Simulation summary

Task: estimate the DFT (r2SCAN) result for Sr2LuFeO6 (#225) (remark: not the ground state).
Answer: volume 13 Å3/atom